Simulation summary

Cs3W5S10F3 (space group P-1, triclinic)
functional: r²SCAN+rVV10
compression modulus: 37 GPa

Heusler Ni2MnSi
functional: DFT-r2SCAN
compression modulus: 195 GPa

spinel Y2CdSe4 (space group Fd-3m, cubic)
functional: r²SCAN+rVV10
compression modulus: 60 GPa

NiMnRh2O6 (nickel manganese rhodium oxide) (space group R3, rhombohedral)
functional: r²SCAN+U
compression modulus: 226 GPa

LiOH·H2O (space group C2/m)
functional: DFT-r2SCAN
compression modulus: 37 GPa

NaIO2F2 (space group Cmcm, orthorhombic)
functional: DFT-r2SCAN
compression modulus: 32 GPa

Pt5Al3 (space group Cmmm)
functional: DFT-PBE
compression modulus: 203 GPa

Sc3SiC4 (space group Immm, orthorhombic)
functional: DFT-r2SCAN
compression modulus: 189 GPa